{"formula": "amorphous In-Ga-Zn-O (In:Ga:Zn = 2:1:2)", "case": "O atom (bonded to 1 In, 1 Ga and 1 Zn; 3.73 Å from the defect) at an O vacancy (charge +2; the missing O was bonded to 1 In, 1 Ga and 2 Zn; nearest metals Ga at 2.1 Å, Zn at 2.4 Å, In at 2.6 Å, Zn at 2.8 Å and In at 3.1 Å)", "xc": "LAK on r²SCAN geometries", "remark": "such values missed their lab check; a learned potential made the glass; includes a lasting rearrangement of the glass; the sign means little, as η is near 1", "nuclear quadrupole coupling constant C_Q of ¹⁷O [MHz]": -4.08}
{"formula": "pristine Mo(110)", "case": "Ru atom (bonded to 5 C, and to 4 Mo of the surface) of intact adsorbed (benzene)(1,3-cyclohexadiene)ruthenium, areal coverage of 0.89 per square nanometer", "xc": "r²SCAN ΔSCF on r²SCAN+rVV10 geometries", "remark": "not checked against measurements; partly dissociated, with a bond stretched by over 18%; less sure for a transition metal in a compound", "core-level Ru 3d5/2 binding-energy shift (relative to Ru bonded to 10 C in gaseous Ru(C6H6)(chd), after adding the adsorbate-free surface's work function) [eV]": -1.10, "initial-state part of the Ru 3d5/2 shift (relative to Ru bonded to 10 C in gaseous Ru(C6H6)(chd), after adding the adsorbate-free surface's work function) [eV]": 1.52, "final-state (screening) part of the Ru 3d5/2 shift (relative to Ru bonded to 10 C in gaseous Ru(C6H6)(chd), after adding the adsorbate-free surface's work function) [eV]": -2.62}
{"formula": "HfO2(-111) (monoclinic, fluorinated, 18.3 F/nm²)", "case": "one impact of a neutral 5 eV O atom, incident at 0° to the surface normal, trajectory 1.14 Å from F (height 1.0 Å above the top) and 1.30 Å from Hf (depth 0.5 Å below the top), 0 K slab, snapshot at peak projectile force", "xc": "r²SCAN+rVV10 on r²SCAN geometries", "remark": "not checked against measurements; one trajectory, not a mean", "potential energy change ΔE_pot from the resting slab and far-off projectile [eV]": 2.44}
{"formula": "gaseous NbH(CO)4", "xc": "r²SCAN-D4//ωB97X-D3(BJ)", "singlet–triplet energy difference (triplet minus singlet) [kJ mol⁻¹]": 47.2}